Calculated properties

At the GGA-PBE level, orthorhombic TaV intermetallic (space group #65) ((1,1) superlattice) shows an average volume per atom of 16.1 Å³/atom.
At the HSE06@PBE level, a sheet of Bi2Te2S (bilayer, 180° twist, Te on top of Te) shows a valence band maximum below the vacuum level of 5.54 eV.
At the PBE+D3(BJ) level, a sheet of GaSe (two layers, turned 180°, Se over Se) shows a unit-cell edge length a of 3.773 Å, a mean distance to the closest neighbouring atom of 2.468 Å, a height difference Δz between the highest and lowest atoms of 13.44 Å and an interlayer separation d (center to center) of 8.608 Å.
According to MS2, a sheet of platinum sulfide PtS2 (bilayer, one layer rotated by 180°, S over deeper-lying S) (remark: doubtful) has a valence band maximum below the vacuum level of 5.87 eV.
According to GGA-PBEsol, PtRuNi2Si2Ge2 (space group Pm) (1 + 1 superlattice) has an average volume per atom of 13.8 Å³/atom.
According to rev-vdW-DF2, monoclinic ordered In0.25Ga0.25Al0.5P (space group #6) ((1,1) superlattice) has a computed band gap Eg of 1.34 eV.
According to GW (G0W0 from PBE), monoclinic ordered GaP0.5Sb0.25As0.25 (space group #8) ((1,1) superlattice) has a computed band gap Eg of 0.85 eV.
According to DFT-LDA, a sheet of SiSSe (two layers, turned 180°, Se over Se) has a computed band gap Eg of 0.33 eV.
According to HSE, a sheet of ordered In0.5Ga0.5S (two monolayers in the same orientation, sulfur above gallium) (remark: doubtful) has a conduction band minimum below the vacuum level of 3.87 eV.
According to r²SCAN, CsSnIClBr (space group Pmmm) (1 + 1 superlattice) has a crystallographic density Dx of 4.003 g/cm³, a mean distance to the closest neighbouring atom of 3.135 Å, a unit-cell edge length a of 5.555 Å, a unit cell dimension b of 5.883 Å, a unit-cell edge length c of 6.268 Å and a mean I–neighbor distance (2 nearest neighbors) of 3.134 Å.
According to r²SCAN, orthorhombic Ir2Pd3 intermetallic (space group #71) has a DOS within ~0.4 eV of EF of 1.274 states/eV per atom.
According to PET-OMat-S (machine-learned potential), orthorhombic ordered Cd0.5Mg0.25Zn0.25Se0.25Te0.75 (space group #25) ((2,2) superlattice) has a ΔHf of -0.61 eV atom⁻¹.
At the r²SCAN+D3(BJ) level, a sheet of tin sulfide SnS2 (bilayer, one layer rotated by 180°, S over deeper-lying S) shows a bilayer binding energy of 0.266 J m-2.
At the r²SCAN level, SrSeS (space group Cmmm) (1 + 1 superlattice) shows a me* of 0.74 mₑ.
According to SevenNet-l3i5 (machine-learned potential), triclinic ordered Zr0.5Ti0.5SiN2O (space group #1) ((2,2) superlattice) has an average volume per atom of 15.1 Å³/atom.
At the RPBE level, a sheet of WSeTe (two monolayers in the same orientation, selenium above tungsten) shows a computed direct band gap of 1.020 eV.